{"compound": "VZn₃Ga₃", "space_group": "R3̄m", "method": "DFT-LDA", "density of states within about 0.4 eV of the Fermi level [states/eV per atom]": 0.274, "shear modulus (Hill average) [GPa]": 72.67, "Young's modulus (Hill average) [GPa]": 181.6, "elastic constant C11 [GPa]": 245.3, "elastic constant C12 [GPa]": 80.18, "elastic constant C13 [GPa]": 54.33}
{"compound": "ScIr₂Ga₄", "space_group": "R3̄m", "system": "(0001) surface, slab thickness = 20.7 Å", "method": "HSE06 hybrid DFT", "remark": "doubtful: it includes the strain energy of another functional's geometry", "surface energy [J/m2]": 1.5}
{"compound": "InRhO₃ perovskite", "system": "(100) surface, slab thickness = 8.1 Å", "method": "HSE06 hybrid DFT", "electron affinity [eV]": 4.3}
{"compound": "CrPdAu₂", "space_group": "P4/mmm", "system": "neutral palladium-on-gold antisite defect, 32 atoms per supercell", "method": "vdW-DF2", "density of states within about 0.4 eV of the Fermi level [states/eV per atom]": 0.714, "spin polarisation near the Fermi level [%]": 78.48, "net spin moment of the cell [μB]": 32.57, "largest spin moment on one atom [μB]": 3.538}
{"compound": "SnSi4CGe4", "space_group": "I-4m2", "system": "neutral Si vacancy (next to 4 Ge), 50-atom cell, from the pure elements", "method": "GGA-PBEsol", "defect formation energy [eV]": -0.3}
{"compound": "KNaTl₂O₂", "space_group": "Cm", "system": "(010) surface, slab thickness = 3.5 Å", "method": "GGA-PBEsol", "ionization energy [eV]": 3.4}
{"compound": "NaBeP", "space_group": "P4/nmm", "system": "(100) surface, 13.1 Å film", "method": "HSE06 hybrid DFT", "calculated band gap [eV]": 2.0}
{"compound": "Y₄As₃Sb", "space_group": "Cmmm", "method": "r2SCAN meta-GGA", "density of states within about 0.4 eV of the Fermi level [states/eV per atom]": 0.099}